Relaxed structures from a DFT study of the reaction O-Si(NCO)3* + NH3 → O-Si(NCO)2(NH2)* + HNCO (co-reactant's ligand exchange; following O-H* + Si(NCO)4 → O-Si(NCO)3* + HNCO; the grafted Si is bonded to one O of the surface) on α-cristobalite SiO2(101) with 4.9 single silanols per nm²

They can include metastable forms, forms that only their symmetry keeps from distorting, and reference structures, such as a clean host or a free molecule. Many lattices were held, and may come from another functional. Learned potentials proposed many of the starting structures, and made any amorphous part.

A slab (3 C, 18 H, 4 N, 67 O and 33 Si atoms), relaxed in r2SCAN+rVV10 with the first 40 atoms held:
125
Lattice="12.8567 0 0 -2.0524 12.6918 0 0 0 25" pbc="T T F"
H 7.08 2.814 6
H 3.353 5.987 6
H -0.375 9.16 6
H 8.755 12.333 6
H 1.73 0.184 6.474
H 10.859 3.357 6.474
H 7.132 6.53 6.474
H 3.405 9.703 6.474
O 5.86 1.102 7.332
O 2.133 4.275 7.332
O 11.262 7.448 7.332
O 7.535 10.621 7.332
Si 6.589 2.542 7.355
Si 2.862 5.715 7.355
Si -0.866 8.888 7.355
Si 8.264 12.061 7.355
Si 2.254 0.294 7.843
O 9.266 0.518 7.774
Si 11.383 3.467 7.843
O 5.539 3.691 7.774
Si 7.656 6.64 7.843
O 1.812 6.864 7.774
Si 3.929 9.813 7.843
O 10.942 10.037 7.774
O 0 2.816 7.898
O 9.129 5.989 7.898
O 5.402 9.162 7.898
O 1.675 12.335 7.898
Si 5.232 0.017 8.345
O 2.383 1.84 8.29
Si 1.505 3.19 8.345
O 11.512 5.013 8.29
Si 10.634 6.363 8.345
O 7.785 8.186 8.29
Si 6.907 9.536 8.345
O 4.058 11.358 8.29
O 7.806 2.577 8.414
O 4.078 5.75 8.414
O 0.351 8.923 8.414
O 9.48 12.096 8.414
Si 9.099 1.718 8.848
Si 1.653 8.066 8.846
Si 10.777 11.242 8.843
O 10.409 2.667 8.868
Si 5.378 4.891 8.852
O 6.682 5.847 8.865
O 2.954 9.021 8.869
O -0.771 12.189 8.869
O 5.292 0.647 9.829
O 1.537 3.795 9.847
O 10.654 6.975 9.845
O 6.964 10.175 9.823
O 8.843 1.135 10.329
O 5.175 4.314 10.342
O 1.464 7.477 10.339
O 10.547 10.675 10.338
O 5.622 8.403 11.202
O 1.845 11.649 11.231
Si 4.69 0.377 11.3
O 0.17 2.09 11.297
Si 0.966 3.503 11.328
O 9.37 5.208 11.305
Si 10.081 6.659 11.321
Si 6.354 9.846 11.275
O 3.677 1.564 11.673
O -0.072 4.683 11.728
O 5.287 10.986 11.668
Si 9.427 1.24 11.831
Si 2.031 7.662 11.842
O 9.024 7.805 11.752
Si -1.739 10.82 11.839
O 10.908 0.59 11.852
O 7.214 3.789 11.949
Si 5.743 4.452 11.853
O -0.262 10.171 11.919
O 3.505 7.037 12.005
Si 12.393 1.013 12.325
O 9.587 2.781 12.309
O 5.893 6.01 12.276
Si 5.049 7.38 12.323
O 2.135 9.223 12.252
Si 1.259 10.575 12.271
O -1.625 12.356 12.335
O 5.869 0.332 12.401
O 2.137 3.513 12.434
Si 8.726 4.157 12.367
O 11.278 6.694 12.413
O 7.54 9.86 12.375
O 8.457 0.423 12.826
Si 3.472 2.672 12.849
O 4.732 3.696 12.842
Si -0.239 5.872 12.806
O 1.017 6.892 12.84
Si 8.852 9.019 12.806
O 10.145 9.995 12.829
Si 5.111 12.141 12.798
O 1.342 11.231 13.749
O 12.389 1.61 13.844
O 5.176 8.093 13.79
O 8.722 4.778 13.862
H 11.96 2.467 13.957
H 9.477 5.282 14.176
O 4.886 11.449 14.248
O 3.345 1.949 14.262
O -0.428 5.211 14.283
H 6.007 7.938 14.256
O 8.634 8.399 14.293
H 4.913 10.484 14.254
H 2.632 2.142 14.955
H -0.04 5.722 15.006
H 8.915 8.975 15.015
Si 1.004 11.072 15.3
H 0.695 1.701 15.615
N -0.649 11.389 15.579
C -1.761 10.964 15.719
N 1.299 9.464 15.789
C 1.08 8.297 15.911
O 9.993 10.607 15.884
N 1.437 2.219 16.079
O 0.904 7.148 16.075
C 4.855 0.241 16.171
O 5.696 1.039 16.211
N 1.921 12.107 16.244
H 1.082 3.147 16.279
H 1.647 1.767 16.961

A slab (3 C, 18 H, 4 N, 67 O and 33 Si atoms), relaxed in r2SCAN+rVV10 with the first 40 atoms held:
125
Lattice="12.8567 0 0 -2.0524 12.6918 0 0 0 25" pbc="T T F"
H 7.08 2.814 6
H 3.353 5.987 6
H -0.375 9.16 6
H 8.755 12.333 6
H 1.73 0.184 6.474
H 10.859 3.357 6.474
H 7.132 6.53 6.474
H 3.405 9.703 6.474
O 5.86 1.102 7.332
O 2.133 4.275 7.332
O 11.262 7.448 7.332
O 7.535 10.621 7.332
Si 6.589 2.542 7.355
Si 2.862 5.715 7.355
Si -0.866 8.888 7.355
Si 8.264 12.061 7.355
Si 2.254 0.294 7.843
O 9.266 0.518 7.774
Si 11.383 3.467 7.843
O 5.539 3.691 7.774
Si 7.656 6.64 7.843
O 1.812 6.864 7.774
Si 3.929 9.813 7.843
O 10.942 10.037 7.774
O 0 2.816 7.898
O 9.129 5.989 7.898
O 5.402 9.162 7.898
O 1.675 12.335 7.898
Si 5.232 0.017 8.345
O 2.383 1.84 8.29
Si 1.505 3.19 8.345
O 11.512 5.013 8.29
Si 10.634 6.363 8.345
O 7.785 8.186 8.29
Si 6.907 9.536 8.345
O 4.058 11.358 8.29
O 7.806 2.577 8.414
O 4.078 5.75 8.414
O 0.351 8.923 8.414
O 9.48 12.096 8.414
Si 9.104 1.717 8.85
Si 5.381 4.894 8.847
Si 1.654 8.065 8.847
Si 10.774 11.239 8.848
O 10.41 2.67 8.867
O 6.683 5.849 8.866
O 2.951 9.026 8.865
O -0.773 12.188 8.87
O 5.245 0.641 9.841
O 1.533 3.794 9.845
O 10.67 6.988 9.837
O 6.944 10.204 9.807
O 8.885 1.13 10.336
O 5.199 4.315 10.342
O 1.493 7.45 10.33
O 10.526 10.671 10.339
O 5.548 8.48 11.19
Si 4.665 0.39 11.328
O 0.176 2.097 11.328
Si 0.938 3.527 11.319
O 9.327 5.252 11.262
Si 10.061 6.694 11.302
Si 6.312 9.906 11.255
O 1.794 11.688 11.315
O 5.273 11.074 11.643
O 3.658 1.593 11.73
O -0.1 4.706 11.698
O 9.017 7.863 11.687
Si 9.448 1.275 11.846
Si 5.772 4.53 11.842
Si 2.029 7.671 11.842
Si 11.098 10.783 11.844
O 10.923 0.62 11.947
O -0.285 10.127 11.899
O 7.221 3.848 12.017
O 3.5 7.048 12.068
O 5.917 6.091 12.219
O 2.14 9.241 12.19
O 9.61 2.829 12.268
Si 5.042 7.444 12.334
O 7.503 9.91 12.342
Si 1.22 10.557 12.314
O -1.619 12.325 12.336
O 5.858 0.392 12.413
Si 12.432 1.008 12.367
O 2.121 3.561 12.421
Si 8.757 4.202 12.362
O 11.239 6.699 12.414
O 8.441 0.5 12.836
Si 3.484 2.783 12.805
O 4.731 3.804 12.842
Si -0.267 5.89 12.794
O 0.986 6.909 12.811
Si 8.788 9.04 12.78
O 10.112 9.978 12.843
Si 5.108 12.2 12.801
O 5.222 8.137 13.796
O 1.226 11.152 13.809
O 12.574 1.542 13.899
O 8.844 4.83 13.854
H 12.393 2.467 14.097
H 9.712 4.967 14.248
H 6.109 8.104 14.186
O 8.382 8.458 14.235
O 3.355 2.166 14.316
O -0.435 5.211 14.262
H 4.864 10.556 14.295
O 4.909 11.519 14.253
H 9.084 8.104 14.799
H -0.914 12.526 14.804
H 3.902 2.612 14.969
H 0.099 5.622 14.961
H 2.557 0.573 15.111
N 1.645 9.126 15.313
Si 0.842 10.756 15.353
N -0.099 12.494 15.417
C 1.537 7.969 15.577
O 10.81 8.098 15.641
C -1.376 9.065 15.665
N -0.734 10.072 15.72
O 1.461 6.812 15.823
H 1.625 0.017 16.355
N 1.828 11.378 16.629
C 2.903 11.113 17.114
O 3.928 10.924 17.633

A slab (3 C, 18 H, 4 N, 67 O and 33 Si atoms), relaxed in r2SCAN+rVV10 with the first 40 atoms held:
125
Lattice="12.8567 0 0 -2.0524 12.6918 0 0 0 25" pbc="T T F"
H 7.08 2.814 6
H 3.353 5.987 6
H -0.375 9.16 6
H 8.755 12.333 6
H 1.73 0.184 6.474
H 10.859 3.357 6.474
H 7.132 6.53 6.474
H 3.405 9.703 6.474
O 5.86 1.102 7.332
O 2.133 4.275 7.332
O 11.262 7.448 7.332
O 7.535 10.621 7.332
Si 6.589 2.542 7.355
Si 2.862 5.715 7.355
Si -0.866 8.888 7.355
Si 8.264 12.061 7.355
Si 2.254 0.294 7.843
O 9.266 0.518 7.774
Si 11.383 3.467 7.843
O 5.539 3.691 7.774
Si 7.656 6.64 7.843
O 1.812 6.864 7.774
Si 3.929 9.813 7.843
O 10.942 10.037 7.774
O 0 2.816 7.898
O 9.129 5.989 7.898
O 5.402 9.162 7.898
O 1.675 12.335 7.898
Si 5.232 0.017 8.345
O 2.383 1.84 8.29
Si 1.505 3.19 8.345
O 11.512 5.013 8.29
Si 10.634 6.363 8.345
O 7.785 8.186 8.29
Si 6.907 9.536 8.345
O 4.058 11.358 8.29
O 7.806 2.577 8.414
O 4.078 5.75 8.414
O 0.351 8.923 8.414
O 9.48 12.096 8.414
Si 9.101 1.717 8.848
Si 5.381 4.893 8.848
Si 10.776 11.241 8.843
O 10.41 2.669 8.868
O 6.683 5.848 8.867
Si 1.652 8.064 8.851
O 2.953 9.021 8.867
O -0.773 12.19 8.87
O 5.288 0.671 9.821
O 1.536 3.792 9.849
O 10.662 6.997 9.83
O 6.935 10.172 9.83
O 8.873 1.122 10.329
O 5.197 4.301 10.339
O 1.464 7.47 10.342
O 10.533 10.676 10.336
O 5.579 8.439 11.242
O 1.845 11.632 11.161
Si 4.672 0.362 11.277
O 0.146 2.089 11.291
Si 0.938 3.503 11.318
O 9.332 5.249 11.256
Si 10.059 6.695 11.294
Si 6.326 9.874 11.295
O 3.634 1.534 11.675
O -0.086 4.687 11.723
O 9.021 7.861 11.697
O 5.284 11.037 11.697
Si 9.435 1.262 11.838
Si 5.759 4.481 11.847
Si -1.746 10.802 11.834
O 10.906 0.595 11.936
Si 2.01 7.662 11.856
O -0.264 10.17 11.901
O 7.228 3.835 12.013
O 3.479 7.03 12.036
O 9.617 2.817 12.249
O 2.117 9.227 12.243
Si 1.259 10.591 12.247
Si 8.764 4.19 12.35
O 5.874 6.034 12.257
O -1.629 12.342 12.341
O 5.828 0.344 12.401
Si 12.407 1.018 12.351
O 2.109 3.49 12.434
O 11.255 6.72 12.382
Si 5.018 7.4 12.36
O 7.52 9.883 12.386
O 8.424 0.501 12.835
Si 3.469 2.698 12.79
O 4.74 3.689 12.821
Si -0.28 5.885 12.791
O 0.98 6.892 12.841
Si 8.828 9.035 12.799
O 10.144 9.986 12.836
Si 5.099 12.192 12.827
O 1.333 11.341 13.67
O 8.886 4.811 13.844
O 5.124 8.061 13.835
O 12.534 1.585 13.869
H 12.358 2.516 14.047
H 9.77 4.85 14.225
O -0.526 5.161 14.234
H 5.995 8.127 14.246
O 3.282 2.065 14.284
O 8.523 8.453 14.279
O 4.946 11.601 14.318
H 4.322 10.881 14.496
H -1.029 12.166 14.603
H 4.096 1.887 14.768
H 9.255 8.041 14.752
H 2.158 0.601 14.934
H -0.444 5.729 15.008
N -0.275 12.392 15.25
N 2.515 9.823 15.338
Si 1.171 11.035 15.273
O 11.459 7.953 15.378
C 2.554 8.632 15.519
C -0.728 8.914 15.533
O 2.611 7.475 15.698
N -0.08 9.893 15.74
H -0.691 12.54 16.166
N 1.918 12.1 16.423
C 2.919 12.081 17.104
O 3.852 12.145 17.795

A slab (3 C, 18 H, 4 N, 67 O and 33 Si atoms), relaxed in r2SCAN+rVV10 with the first 40 atoms held:
125
Lattice="12.8567 0 0 -2.0524 12.6918 0 0 0 25" pbc="T T F"
H 7.08 2.814 6
H 3.353 5.987 6
H -0.375 9.16 6
H 8.755 12.333 6
H 1.73 0.184 6.474
H 10.859 3.357 6.474
H 7.132 6.53 6.474
H 3.405 9.703 6.474
O 5.86 1.102 7.332
O 2.133 4.275 7.332
O 11.262 7.448 7.332
O 7.535 10.621 7.332
Si 6.589 2.542 7.355
Si 2.862 5.715 7.355
Si -0.866 8.888 7.355
Si 8.264 12.061 7.355
Si 2.254 0.294 7.843
O 9.266 0.518 7.774
Si 11.383 3.467 7.843
O 5.539 3.691 7.774
Si 7.656 6.64 7.843
O 1.812 6.864 7.774
Si 3.929 9.813 7.843
O 10.942 10.037 7.774
O 0 2.816 7.898
O 9.129 5.989 7.898
O 5.402 9.162 7.898
O 1.675 12.335 7.898
Si 5.232 0.017 8.345
O 2.383 1.84 8.29
Si 1.505 3.19 8.345
O 11.512 5.013 8.29
Si 10.634 6.363 8.345
O 7.785 8.186 8.29
Si 6.907 9.536 8.345
O 4.058 11.358 8.29
O 7.806 2.577 8.414
O 4.078 5.75 8.414
O 0.351 8.923 8.414
O 9.48 12.096 8.414
Si 10.774 11.238 8.85
Si 9.104 1.718 8.85
O 10.41 2.671 8.867
Si 5.38 4.893 8.851
O 6.683 5.849 8.866
Si 1.653 8.067 8.853
O 2.954 9.023 8.867
O -0.774 12.188 8.869
O 5.268 0.649 9.833
O 1.514 3.79 9.846
O 10.668 7.004 9.825
O 6.95 10.191 9.813
O 8.885 1.136 10.338
O 5.192 4.319 10.347
O 10.529 10.662 10.341
O 1.478 7.502 10.359
O 9.328 5.254 11.24
O 5.549 8.458 11.192
O 1.779 11.662 11.213
Si 4.635 0.382 11.293
Si 0.923 3.531 11.324
Si 10.046 6.704 11.28
Si 6.299 9.893 11.251
O 0.14 2.112 11.356
O 8.983 7.862 11.649
O 5.252 11.062 11.614
O 3.63 1.581 11.68
O -0.107 4.722 11.698
Si 9.421 1.282 11.858
Si 5.734 4.505 11.863
Si 1.987 7.696 11.886
Si 11.062 10.793 11.86
O 10.891 0.629 11.99
O 7.209 3.878 12.034
O -0.312 10.159 11.961
O 3.465 7.093 12.103
O 9.577 2.836 12.284
O 5.848 6.066 12.267
Si 5.018 7.446 12.349
O 2.08 9.259 12.303
Si 1.2 10.61 12.29
O -1.663 12.333 12.336
O 5.795 0.347 12.42
Si 12.404 1.022 12.402
O 2.11 3.568 12.415
Si 8.748 4.222 12.357
O 11.229 6.751 12.381
O 7.475 9.915 12.36
O 8.385 0.503 12.821
Si 3.437 2.733 12.812
O 4.72 3.719 12.838
Si -0.31 5.9 12.786
O 0.954 6.907 12.846
Si 8.757 9.021 12.761
O 10.073 9.965 12.84
Si 5.072 12.181 12.775
O 1.287 11.343 13.726
O 8.886 4.893 13.832
O 5.23 8.17 13.797
O 12.55 1.54 13.934
H -0.338 2.482 14.133
H 9.765 4.891 14.228
O -0.557 5.16 14.216
H 6.13 8.122 14.157
O 8.343 8.374 14.193
H 4.966 10.503 14.238
O 4.871 11.464 14.214
O 3.156 2.116 14.277
H 8.893 7.661 14.544
H 3.851 1.636 14.747
H -0.634 5.742 14.982
H -0.848 12.626 14.993
Si 1.182 11.513 15.314
O 10.743 7.345 15.487
N -0.421 11.996 15.671
C 10.959 8.458 15.826
N 2.344 12.648 15.843
H -1.348 10.446 15.937
C 1.279 8.865 16.107
N 1.527 10.043 16.107
O 1.079 7.717 16.158
N 11.123 9.544 16.291
C 3.379 12.658 16.472
H -0.582 12.383 16.595
O 6.408 0.059 17.091

A slab (3 C, 18 H, 4 N, 67 O and 33 Si atoms), relaxed in r2SCAN+rVV10 with the first 40 atoms held:
125
Lattice="12.8567 0 0 -2.0524 12.6918 0 0 0 25" pbc="T T F"
H 7.08 2.814 6
H 3.353 5.987 6
H -0.375 9.16 6
H 8.755 12.333 6
H 1.73 0.184 6.474
H 10.859 3.357 6.474
H 7.132 6.53 6.474
H 3.405 9.703 6.474
O 5.86 1.102 7.332
O 2.133 4.275 7.332
O 11.262 7.448 7.332
O 7.535 10.621 7.332
Si 6.589 2.542 7.355
Si 2.862 5.715 7.355
Si -0.866 8.888 7.355
Si 8.264 12.061 7.355
Si 2.254 0.294 7.843
O 9.266 0.518 7.774
Si 11.383 3.467 7.843
O 5.539 3.691 7.774
Si 7.656 6.64 7.843
O 1.812 6.864 7.774
Si 3.929 9.813 7.843
O 10.942 10.037 7.774
O 0 2.816 7.898
O 9.129 5.989 7.898
O 5.402 9.162 7.898
O 1.675 12.335 7.898
Si 5.232 0.017 8.345
O 2.383 1.84 8.29
Si 1.505 3.19 8.345
O 11.512 5.013 8.29
Si 10.634 6.363 8.345
O 7.785 8.186 8.29
Si 6.907 9.536 8.345
O 4.058 11.358 8.29
O 7.806 2.577 8.414
O 4.078 5.75 8.414
O 0.351 8.923 8.414
O 9.48 12.096 8.414
Si 9.102 1.713 8.837
Si 5.386 4.896 8.849
Si 10.773 11.24 8.84
O 10.406 2.67 8.865
O 6.681 5.856 8.865
Si 1.652 8.067 8.855
O 2.953 9.024 8.867
O -0.771 12.186 8.87
O 5.268 0.645 9.839
O 10.645 6.998 9.829
O 6.938 10.21 9.81
O 1.527 3.777 9.855
O 8.879 1.028 10.273
O 10.523 10.652 10.323
O 5.25 4.326 10.355
O 1.474 7.522 10.369
Si 4.677 0.391 11.315
Si 0.929 3.57 11.345
Si 10.084 6.797 11.33
O 5.58 8.523 11.251
Si 6.34 9.952 11.279
O 1.817 11.676 11.281
O 0.138 2.163 11.411
O 9.299 5.394 11.415
O 3.662 1.591 11.705
O -0.044 4.804 11.689
O 9.065 8 11.68
O 5.281 11.104 11.68
Si 9.482 1.271 11.751
Si -1.745 10.829 11.809
O 10.933 0.569 11.885
Si 5.833 4.542 11.855
Si 2.028 7.689 11.883
O -0.284 10.131 11.878
O 9.677 2.849 11.962
O 3.515 7.084 12.025
O 7.283 3.887 12.074
O -1.53 12.382 12.214
O 5.914 6.102 12.259
O 2.12 9.258 12.323
Si 1.205 10.581 12.284
O 5.832 0.376 12.44
Si 12.414 0.997 12.373
O 2.147 3.573 12.423
Si 8.857 4.176 12.381
O 11.32 6.852 12.364
Si 5.053 7.461 12.354
O 7.53 9.995 12.366
O 8.443 0.599 12.783
Si 3.512 2.802 12.763
O 4.787 3.776 12.828
Si -0.27 5.953 12.821
Si 8.832 9.141 12.808
Si 5.145 12.264 12.808
O 1.042 6.906 12.886
O 10.133 10.108 12.869
O 1.164 11.283 13.765
O 12.474 1.39 13.94
O 9.209 4.504 13.923
O 5.297 8.048 13.853
H 5.051 8.96 14.051
O 3.407 2.194 14.298
O -0.493 5.313 14.282
O 8.635 8.553 14.298
O 5.033 11.592 14.275
H 11.589 1.732 14.399
H 9.527 3.694 14.412
H 11.451 5.096 14.512
H 7.787 8.14 14.495
H 0.807 0.51 14.739
H 4.201 2.365 14.817
H 2.349 1.078 14.979
N 10.238 2.142 14.985
H 5.568 12.055 14.954
Si 0.463 11.415 15.188
N 1.693 0.321 15.296
C 9.444 1.36 15.419
O 11.406 8.039 15.421
C -1.081 9.135 15.44
N -0.735 10.294 15.502
O 8.634 0.594 15.86
H 1.446 0.531 16.264
N 1.608 11.522 16.421
C 2.686 11.091 16.764
O 3.707 10.712 17.161

A slab (3 C, 18 H, 4 N, 67 O and 33 Si atoms), relaxed in r2SCAN+rVV10 with the first 40 atoms held:
125
Lattice="12.8567 0 0 -2.0524 12.6918 0 0 0 25" pbc="T T F"
H 7.08 2.814 6
H 3.353 5.987 6
H -0.375 9.16 6
H 8.755 12.333 6
H 1.73 0.184 6.474
H 10.859 3.357 6.474
H 7.132 6.53 6.474
H 3.405 9.703 6.474
O 5.86 1.102 7.332
O 2.133 4.275 7.332
O 11.262 7.448 7.332
O 7.535 10.621 7.332
Si 6.589 2.542 7.355
Si 2.862 5.715 7.355
Si -0.866 8.888 7.355
Si 8.264 12.061 7.355
Si 2.254 0.294 7.843
O 9.266 0.518 7.774
Si 11.383 3.467 7.843
O 5.539 3.691 7.774
Si 7.656 6.64 7.843
O 1.812 6.864 7.774
Si 3.929 9.813 7.843
O 10.942 10.037 7.774
O 0 2.816 7.898
O 9.129 5.989 7.898
O 5.402 9.162 7.898
O 1.675 12.335 7.898
Si 5.232 0.017 8.345
O 2.383 1.84 8.29
Si 1.505 3.19 8.345
O 11.512 5.013 8.29
Si 10.634 6.363 8.345
O 7.785 8.186 8.29
Si 6.907 9.536 8.345
O 4.058 11.358 8.29
O 7.806 2.577 8.414
O 4.078 5.75 8.414
O 0.351 8.923 8.414
O 9.48 12.096 8.414
Si 9.104 1.717 8.844
Si 5.38 4.896 8.846
Si 10.774 11.236 8.839
O 10.408 2.672 8.868
O 6.683 5.849 8.866
Si 1.651 8.067 8.853
O 2.954 9.022 8.866
O -0.775 12.189 8.87
O 5.262 0.648 9.838
O 1.526 3.785 9.849
O 10.652 6.995 9.831
O 6.969 10.191 9.816
O 8.898 1.094 10.318
O 5.189 4.334 10.346
O 10.532 10.613 10.306
O 1.47 7.509 10.358
O 5.604 8.485 11.242
Si 4.692 0.373 11.322
Si 0.959 3.553 11.345
Si 10.101 6.755 11.33
Si 6.373 9.908 11.281
O 1.857 11.647 11.285
O 0.165 2.146 11.394
O 9.357 5.324 11.373
O 3.67 1.55 11.748
O -0.039 4.759 11.723
O 9.053 7.924 11.711
O 5.319 11.074 11.653
Si 9.494 1.275 11.808
Si 5.802 4.522 11.833
Si -1.712 10.78 11.786
O 10.957 0.602 11.932
O 7.264 3.859 11.933
Si 2.042 7.677 11.866
O -0.246 10.101 11.85
O 3.522 7.047 11.986
O 9.653 2.833 12.179
O -1.516 12.342 12.153
O 5.915 6.072 12.273
Si 5.051 7.433 12.345
O 2.159 9.237 12.307
Si 1.235 10.56 12.298
O 5.886 0.371 12.411
Si 12.474 0.967 12.351
O 2.18 3.566 12.408
Si 8.789 4.188 12.371
O 11.336 6.831 12.365
O 7.551 9.939 12.382
O 8.485 0.527 12.831
Si 3.521 2.766 12.801
O 4.8 3.745 12.835
Si -0.251 5.931 12.817
Si 8.864 9.094 12.819
O 10.161 10.064 12.84
Si 5.162 12.215 12.787
O 1.047 6.905 12.871
O 5.256 8.036 13.841
O 1.193 11.243 13.768
O 12.549 1.387 13.923
O 8.884 4.68 13.909
H 5.034 8.96 14.015
O 4.991 11.451 14.208
O 3.391 2.176 14.325
O -0.503 5.229 14.25
O 8.721 8.536 14.327
H 0.337 0.845 14.447
H 9.37 4.086 14.5
H 7.955 7.987 14.526
H 11.1 2.016 14.8
H 4.002 2.584 14.945
H -0.801 5.821 14.949
H 5.328 11.889 15.002
H 2.282 0.885 15.181
N 10.188 2.228 15.237
Si 0.511 11.287 15.224
N 1.713 0.067 15.42
N -0.596 10.021 15.443
C -0.864 8.856 15.524
C 9.376 1.399 15.571
O -1.173 7.734 15.628
O 8.51 0.704 15.946
H 1.313 0.2 16.343
N 1.741 11.076 16.386
C 2.883 11.27 16.706
O 3.976 11.434 17.083

A slab (3 C, 18 H, 4 N, 67 O and 33 Si atoms), relaxed in r2SCAN+rVV10 with the first 40 atoms held:
125
Lattice="12.8567 0 0 -2.0524 12.6918 0 0 0 25" pbc="T T F"
H 7.08 2.814 6
H 3.353 5.987 6
H -0.375 9.16 6
H 8.755 12.333 6
H 1.73 0.184 6.474
H 10.859 3.357 6.474
H 7.132 6.53 6.474
H 3.405 9.703 6.474
O 5.86 1.102 7.332
O 2.133 4.275 7.332
O 11.262 7.448 7.332
O 7.535 10.621 7.332
Si 6.589 2.542 7.355
Si 2.862 5.715 7.355
Si -0.866 8.888 7.355
Si 8.264 12.061 7.355
Si 2.254 0.295 7.843
O 9.267 0.518 7.774
Si 11.383 3.467 7.843
O 5.539 3.691 7.774
Si 7.656 6.64 7.843
O 1.812 6.864 7.774
Si 3.929 9.813 7.843
O 10.941 10.037 7.774
O 0 2.816 7.898
O 9.129 5.989 7.898
O 5.402 9.162 7.898
O 1.675 12.335 7.898
Si 5.232 0.017 8.345
O 2.383 1.84 8.29
Si 1.505 3.19 8.345
O 11.512 5.013 8.29
Si 10.634 6.363 8.345
O 7.785 8.186 8.29
Si 6.907 9.536 8.345
O 4.058 11.358 8.29
O 7.806 2.577 8.414
O 4.078 5.75 8.414
O 0.351 8.923 8.414
O 9.481 12.096 8.414
Si 9.106 1.718 8.848
Si 10.776 11.24 8.844
O 10.41 2.673 8.866
Si 5.379 4.893 8.857
O 6.683 5.848 8.866
Si 1.647 8.064 8.851
O 2.954 9.016 8.869
O -0.772 12.19 8.868
O 5.271 0.654 9.833
O 1.55 3.82 9.826
O 10.651 7 9.829
O 6.954 10.154 9.833
O 8.916 1.117 10.334
O 1.413 7.482 10.34
O 10.53 10.679 10.334
O 5.197 4.339 10.366
O 1.851 11.617 11.216
Si 4.653 0.36 11.294
O 0.148 2.128 11.269
Si 0.914 3.554 11.277
O 9.29 5.311 11.293
Si 10.036 6.747 11.3
O 5.558 8.456 11.269
Si 6.337 9.875 11.294
O -0.117 4.741 11.623
O 5.297 11.066 11.636
O 3.613 1.535 11.685
O 9.018 7.936 11.68
Si -1.749 10.832 11.833
Si 9.446 1.311 11.851
Si 5.721 4.507 11.894
Si 1.956 7.635 11.856
O -0.275 10.184 11.894
O 10.918 0.664 12.04
O 3.432 6.996 11.971
O 7.198 3.89 12.072
O 9.581 2.87 12.233
Si 12.45 1.061 12.349
O 2.086 9.191 12.284
Si 1.239 10.565 12.285
O -1.602 12.385 12.284
O 5.824 0.367 12.414
O 2.094 3.568 12.383
Si 8.74 4.246 12.39
O 5.787 6.053 12.36
O 11.235 6.769 12.389
Si 4.942 7.43 12.36
O 7.495 9.912 12.417
O 8.417 0.532 12.825
Si 3.415 2.719 12.774
O 4.709 3.669 12.844
Si -0.337 5.87 12.767
Si 8.823 9.077 12.826
O 10.117 10.061 12.838
Si 5.108 12.21 12.76
O 0.957 6.841 12.852
O 1.381 11.293 13.721
O -0.18 1.786 13.803
O 5.02 8.238 13.77
O 8.877 4.829 13.891
H 9.762 5.031 14.221
O -0.672 5.14 14.181
O 4.881 11.516 14.221
O 3.161 2.091 14.266
H -0.369 4.229 14.275
O 8.583 8.48 14.298
H 5.098 10.574 14.269
H 2.22 1.959 14.443
H 12.423 1.28 14.591
H 4.712 7.816 14.582
H 9.373 8.203 14.786
N -0.003 9.634 15.026
H 4.143 0.612 15.168
C -0.853 8.827 15.221
H 3.326 12.188 15.205
Si 1.149 10.977 15.31
O 11.166 8.006 15.379
N 2.421 12.443 15.62
O 12.698 0.125 16.12
C -1.127 12.356 16.138
O 3.42 7.915 16.162
C 2.823 8.926 16.161
N 2.259 9.982 16.215
N -0.008 11.94 16.204
H 2.569 12.637 16.606
